DFT results

formula  space group  case  functional  remark  result
Sb2OTe2  -  2D sheet, +0.75% equibiaxial in-plane strain  PBE+D3(BJ)  -  harmonic mean of the directional hole effective masses 0.477 m0
SnGe7SSe7  Pm  +0.75% axial strain in the [001] direction  rVV10  -  harmonic mean of the directional hole effective masses 0.392 m0
Ga2Sc3N5  C2/m  biaxially strained by -0.75% in the (001) plane  GGA-PBEsol  -  harmonic mean of the directional hole effective masses 0.475 m0; energy difference ΔE with respect to the unstrained lattice 1.717 meV atom⁻¹; average in-plane stress (tensile positive) -3.322 GPa
calcium zirconate  Pnma  cell parameters taken from CrZrO3  GGA-PBEsol  -  harmonic mean of the directional hole effective masses 1.808 m0
AlB3N3P  Imm2  at 4.5 GPa  GFN1-xTB (tight binding)  -  harmonic mean of the directional hole effective masses 1.011 m0
AgSrSCl  P4/nmm  -  GGA-PBEsol  -  harmonic mean of the directional hole effective masses 0.811 m0
LiNaS2  P3m1  -  PBE+D3(BJ)  -  harmonic mean of the directional hole effective masses 1.458 m0
Ge7Si5  Cm  -  GLLB-SC  -  harmonic mean of the directional hole effective masses 0.146 m0
hafnium germanate  Pmmn  -  LDA  doubtful  harmonic mean of the directional hole effective masses 3.312 m0
tin disulfide  -  2D sheet  r²SCAN  -  harmonic mean of the directional hole effective masses 0.474 m0; average in-plane Young's modulus of the sheet 96.68 N/m
InAl2PAs2  I-4m2  at 2 GPa  GGA-PBEsol  -  harmonic mean of the directional hole effective masses 0.214 m0
YIn3Sc4N8  Pm  -  mBJ  -  harmonic mean of the directional hole effective masses 0.785 m0
Ga4In2P5As  Cm  -1.2% axial strain in the [100] direction  GGA-PBEsol  -  harmonic mean of the directional hole effective masses 0.199 m0; energy difference ΔE with respect to the unstrained lattice 1.228 meV atom⁻¹; tension-positive uniaxial stress -1.382 GPa
AlSc2N3  C2/m  -  GGA-PBE  -  harmonic mean of the directional hole effective masses 0.400 m0
gallium telluride  -  2D sheet, uniaxially strained in-plane by +4%, normal to a shortest lattice vector  r²SCAN  -  harmonic mean of the directional hole effective masses 0.358 m0
TiRuO3  Cc  -  GGA-PBE  doubtful  harmonic mean of the directional hole effective masses 2.077 m0
CaCl2-type CaBr2  Pnnm  +1% uniaxial strain along [010], other dimensions held  GGA-PBEsol  -  harmonic mean of the directional hole effective masses 1.170 m0; energy difference ΔE with respect to the unstrained lattice 0.223 meV atom⁻¹; tension-positive uniaxial stress 0.315 GPa
YScInN3  P3m1  -  GGA-PBEsol  doubtful  harmonic mean of the directional hole effective masses 0.424 m0
TaSbO5  Pm  -  GGA-PBE  -  harmonic mean of the directional hole effective masses 2.056 m0
GeSi7  P-43m  -  GGA-PBE  -  harmonic mean of the directional hole effective masses 0.203 m0
Li2N2S3O3  C2  -  LDA  doubtful: the gap is so narrow that the bands may be inverted  harmonic mean of the directional hole effective masses 1.743 m0
Al3Sc2BN6  Cm  -  GGA-PBE  -  harmonic mean of the directional hole effective masses 0.767 m0
HfSi4C5  R3m  -  GFN1-xTB (tight binding)  doubtful  harmonic mean of the directional hole effective masses 2.032 m0
zirconium disulfide  Pca2_1  +1.5% axial strain in the [100] direction  RPBE  -  harmonic mean of the directional hole effective masses 0.356 m0